1. Dy3Co3Zn [Cmcm]: r²SCAN+rVV10 modulus of elasticity in shear 31 GPa, Young's modulus of elasticity 83 GPa
2. Zn3BeS4 [R3m]: HSE06 average volume per atom 18.6 Å^3/atom
3. CrVO4-type VPO4 [Cmcm]: r²SCAN+U modulus of elasticity in shear 69 GPa, Young's modulus of elasticity 173 GPa
4. Mg2TiIr3 (11-22) surface [P-3m1]: r2SCAN surface energy σ 2.38 J/m2